Task: estimate the DFT-PBEsol result for CuBS2 (space group P2_1).
Answer: heat of formation -0.33 eV/atom

Task: estimate the vdW-DF-cx result for Nb2Ru3In (space group P4/mmm) (remark: doubtful: it includes the strain energy of another functional's geometry).
Answer: heat of formation -0.21 eV/atom

Q: What does DFT-r2SCAN give for Pt4GaSn (space group P4/mmm)?
A: The heat of formation is -0.46 eV/atom.

Q: What does DFT-HSE06 give for TiWP2 (space group P-3m1) (remark: doubtful: it includes the strain energy of another functional's geometry)?
A: The heat of formation is -0.83 eV/atom.